Simulation summary

With r2SCAN molecular dynamics, we obtain for the recoil ejection of SiCl from the surface of slab of Si(100)-(2×1) with each dimer atom capped by one H and 6.8 caps per nm² subsequently exchanged for Cl (single trajectory, recoil energy 9.526 eV, whole SiCl group kicked along the outward surface normal, 3 Si–Si bonds to the surface, group's Si atom 1.94 Å below the topmost atom, 1.18 nm² cell, 0 K) a normal component of the SiCl kinetic energy after 9.72 fs of 8.56 eV, a normal component of the SiCl kinetic energy after 20.19 fs of 6.45 eV, a normal component of the SiCl kinetic energy after 33.85 fs of 3.97 eV, a normal component of the SiCl kinetic energy after 50.62 fs of 2.57 eV, a normal component of the SiCl kinetic energy after 69.29 fs of 1.84 eV and a normal component of the SiCl kinetic energy after 91.66 fs of 1.24 eV.